DFT results

According to r²SCAN+rVV10 with HSE06 band edges, iridium(001) on a Sr-ended orthorhombic perovskite-structured strontium hafnate (101) substrate has an n-type Schottky barrier of 2.61 eV.

According to r²SCAN+rVV10 with HSE06 band edges, Fm-3m Ir(100) on Fd-3m C(110), fit 3 (remark: this method failed a lab check: a barrier's change between two metals on one substrate) has an n-type Schottky barrier of 4.13 eV and a p-type Schottky barrier of 1.18 eV.